We ran PBE+rVV10L on OsNbLi2O6 (#146) (-2.4% biaxial strain in the (0001) plane) and found that its density of states within about 0.2 eV of the Fermi level is 0.613 states/eV per atom.
When CuCoTi2 (#99) is calculated with PBEsol, the lowest optical phonon at the zone centre (negative if imaginary) is 169.4 cm⁻¹.
When ordered Zr0.5Ti0.5N (#12) (C2/m order) is calculated with r2SCAN, the energy of formation is -1.93 eV/atom.
When TaWS3Se (#156) is calculated with PBE+D3(BJ), the density is 7.984 g/cm³, the mean distance to the nearest neighbour is 2.458 Å, the lattice constant a is 3.256 Å, the lattice constant c is 12.23 Å and the mean distance from the Ta site to its 6 nearest neighbours is 2.509 Å.
When SnCd3S2Te2 (#123) is calculated with PBEsol, the density of states within about 0.2 eV of the Fermi level is 0.188 states/eV per atom.
We ran PBEsol on ordered Mg0.75Zn0.25O (#221) and found that its energy of formation is -2.44 eV/atom.
When GeTe (#194) is calculated with rVV10, the energy relative to the rocksalt structure is 51.61 meV/atom.
We ran PBE on a two-dimensional (2D) nanosheet of SnTaSe4 and found that its work function is 5.70 eV.
When Ni2FeMn (#47) (-2.4% biaxial strain in the (001) plane) is calculated with PBEsol, the density of states within about 0.4 eV of the Fermi level is 0.981 states/eV per atom, the largest spin moment on one atom is 2.614 μB, the energy relative to the unstrained cell is 17.68 meV/atom and the mean in-plane stress, positive in tension is -11.12 GPa.
We ran LDA on Ti3Si (#86) and found that its density of states within about 0.4 eV of the Fermi level is 1.210 states/eV per atom.
We ran PBEsol on Hf2Nb3CN4 (Cm) (+4.5% shear strain between [001] and [010]) and found that its mean distance to the nearest neighbour is 2.163 Å, its shortest distance from N to its first shell of neighbours is 2.152 Å and its longest distance from N to its first shell of neighbours is 2.364 Å.
We ran RPBE+D3 on a two-dimensional (2D) nanosheet of Bi2Te2S (+3.6% uniaxial strain along a shortest lattice vector) and found that its lowest optical phonon at the zone centre (negative if imaginary) is 30.45 cm⁻¹.